## surface reaction HCOOH(ads) → HCOO(ads) + H(ads) on Mo(110) precovered with 2.3 ethylcyclopentadienyl groups per nm², slab cell with a surface area of 1.75 nm²
harmonic transition-state theory on r2SCAN+rVV10//rev-vdW-DF2 results
remark: the same calculation in rev-vdW-DF2 missed its lab check on clean surfaces' barriers; any barrier to entering the layer is left out
log10 of the reaction probability per collision from the gas (300 °C, if the layer doesn't block it): 0.0

## ligand dissociation AlH2(acac)* → acac* + AlH2* on the (111) facet of Ir, acac: acetylacetonate
harmonic transition-state theory on RPBE//rev-vdW-DF2 results
remark: the barrier may be far too high, as the path may not begin at the reactant's lowest pose
log10 of the reaction probability per collision from the gas (300 °C): -12.6